DFT results

AlCu2Sc2 [No. 127] was studied in r2SCAN, where its ρ_calc equals 4.754 g/cm³, its mean nearest-neighbour distance equals 2.608 Å, its lattice constant a equals 6.965 Å, its unit cell dimension c equals 3.513 Å and its average of the 14 shortest interatomic distances from the Al site equals 3.071 Å. Within r2SCAN, Al3In4NAs6 [No. 160] (under biaxial strain of +4.5% in the (0001) plane, other dimensions fixed) is found to have an E(ε) − E(0) of 45.02 meV per atom and a mean in-plane stress (negative in compression) of 6.080 GPa. Within HSE06, Sn2Ge5Se3Te4 [No. 8] (+2% equibiaxial strain in (100)) is found to have a calculated band gap of 0.3 eV. Within PBEsol, Cr3Si-type Nb3Si (under uniaxial strain of +1.6% in the [001] direction) is found to have an average DOS within approximately ±0.2 eV of the Fermi level of 1.292 states/eV per atom and a uniaxial stress (+ tensile, − compressive) of 3.731 GPa. Within MACE-MPA-0 (machine-learned potential), Nb3WSi2C6 [P3m1] is found to have a G_VRH of 41.92 GPa, a Young's modulus (Voigt–Reuss–Hill average) of 116.2 GPa, a stiffness matrix element C11 of 244.0 GPa, a stiffness matrix element C12 of 118.9 GPa, a stiffness matrix element C13 of 131.8 GPa and a stiffness matrix element C33 of 283.1 GPa. Within EAM (force field), Ni4Pt3Co [No. 44] is found to have a lowest zone-centre optic mode frequency (negative when imaginary) of 88.43 cm⁻¹. Within HSE06, V6ON5 [No. 139] (in the unit cell of Nb6ON5) is found to have a calculated band gap of 0.0 eV. C10Br8N2 [No. 14] (P = 2 GPa) was studied in MACE-MPA-0+D3(BJ) (machine-learned potential), where its lowest zone-centre optic mode frequency (negative when imaginary) equals 12.97 cm⁻¹.